First-principles data

Compound & Space group & Method & DOS at EF [per eV per atom] \\
\hline
Nb-In-Sn compound Nb2InSn & Cm, #8 & DFT (r2SCAN) & 0.80 \\